DFT results

[r²SCAN+rVV10] α-MoO3(010) (initially bare) at a coverage of 10.8 HCl/nm², periodic surface cell, 1.29 nm² in area (remark: a rebuilt layer, which a real surface needn't reach; from a provisional projection; the slab may be too thin): mean H-O ICOHP (added H bonded to 1 O) = -8.75 eV, mean H-O bond order ICOBI (added H bonded to 1 O) = 0.69
[rev-vdW-DF2 with spin-orbit coupling] monolayer HfSe2 on a polar monolayer of α-In2Se3-type In2Te3, 2×2 on √3×√3 cells, rotated by 30°, the polar layer strained to fit, as the polar layer's dipole switches from away from HfSe2 to toward it (remark: not checked against measurements; rough, as the gap is nearly or fully closed): change in the mean electrostatic potential at HfSe2's atoms relative to the polar layer's = 0.460 V
[DD-RSH-CAM] ordered In0.25Al0.75As (P-43m), tantalum interstitial (Ta_i), chemically ordered alloy: distance from the Ta atom to its nearest neighbour, Al (charge +2) = 2.71 Å, distance from the Ta atom to its nearest neighbour, Al (charge +1) = 2.63 Å, distance from the Ta atom to its nearest neighbour, Al (charge 0) = 2.63 Å, distance from the Ta atom to its nearest neighbour, Al (charge -1) = 2.60 Å
[r²SCAN] amorphous In-Ga-O with In:Ga = 2:1, O atom (bonded to 2 In and 2 Ga; 3.83 Å from the defect) at an O vacancy holding one H (charge -1; as H on metal; the missing O was bonded to 1 In and 2 Ga; nearest metals In at 1.7 Å, Ga at 1.9 Å, Ga at 2.4 Å, In at 3.2 Å and Ga at 3.4 Å) (remark: such values missed their lab check; a learned potential made the glass; it may ionize in a larger cell; metals trap two of the electrons, and in HSE06 such forms are almost never as stable as charge +1): quadrupole coupling C_Q of ¹⁷O = 0.95 MHz, field-gradient asymmetry η = 0.68